DFT results

Crystal & Space group & Case & Functional & Remark & Calculated energy band gap [eV] & measured \\
\hline
rhombohedral In2O3 & - & - & mBJ & - & 3.23 & band gap 3.0 eV (corundum type, approximate) \\
Cs2KOBr & P4/mmm & - & HSE06 & - & 1.53 & - \\
Na2LaScSeS3 & Pm & ε_biax = -1% in the (010) plane & r²SCAN & - & 2.23 & - \\
lithium mercury bismuth fluoride (LiHgBiF6) & P3 & - & HSE06 & - & 4.72 & - \\
Li-Zr-Pt-Tl compound LiZrPtTl & F-43m & - & WC & - & 1.01 & - \\
lead cadmium selenide (Pb6CdSe7) & I4/mmm & - & LC-ωPBE & - & 4.77 & - \\
rubidium potassium calcium phosphide (RbKCa2P2) & P4mm & - & HSE06 & - & 2.28 & - \\
AgPO3 & C2/m & - & r²SCAN & - & 1.11 & - \\
ordered Ta0.5Nb0.5B2 & Pmmm & 1/1 SL & PBEsol+DMFT & - & 0.00 & - \\
indium selenide (In2Se) & P-3m1 & under biaxial strain of -1.5% in the (11-20) plane, other dimensions fixed & TM & - & 0.00 & - \\
Zn4SeS2Te & I-4 & - & HSE06 & - & 2.56 & - \\
vanadium ruthenium silicide (VRu2Si) & Fm-3m & - & HSE06 & not the ground state & 0.00 & - \\
γ-TiAl & - & - & SG4 & - & 0.00 & TiAl (phase not stated): band gap 0 eV (metallic, no gap) \\
ordered Sn0.4Si0.6 & R-3m & - & HSE12s+SOC & - & 0.30 & - \\
La2AuGe & Amm2 & on the lattice of La2RhGe & r²SCAN & - & 0.00 & - \\
CdGeSe2 & P4/mmm & - & SCAN+rVV10 & - & 0.00 & - \\